1. GdIr₂Ga₂ (I4/mmm), +1% strain applied along the [001] axis: HSE06 volume 18.0 Å3/atom
2. ZnAg₆Al (P-6m2): MACE-MPA-0 (machine-learned potential) bulk elastic modulus 83 GPa
3. hexagonal VSi₂: mBEEF formation energy per atom -0.39 eV per atom [measured: formation enthalpy = -125.6 kJ/mol, or -0.4339 eV/atom (hexagonal)]
4. Li₂YLuS₄ (I-4m2): r2SCAN formation energy per atom -2.13 eV per atom
5. Ga₃Al₄P₆Sb (R3m): HSEsol+SOC (remark: doubtful: the gap is so narrow that the bands may be crossed or inverted) theoretical band gap E_g 0.14 eV
6. CV₂ (P-3m1), applied [0001]–[1-100] shear of +3.6%: PBEsol (remark: without LO-TO splitting) highest optical phonon frequency at Γ 711 cm-1
7. Li3AuSe2 (R-3c): r2SCAN formation energy per atom -1.06 eV per atom
8. AgZnVSO₃ (P1): PBEsol+U volume 16.2 Å3/atom
9. ordered ScSi₀.₅Ge₀.₅ (Amm2), applied [010]–[001] shear of +2.25%: HSE06 (remark: without LO-TO splitting) highest optical phonon frequency at Γ 339 cm-1
10. NiAu₃ (C2/m): HSE06 volume 15.9 Å3/atom
11. WCo₃Si₄ (R3): HSE06 theoretical band gap E_g 0.00 eV
12. Ti3Fe2Zn (P4/mmm): SevenNet-l3i5 (machine-learned potential) bulk elastic modulus 145 GPa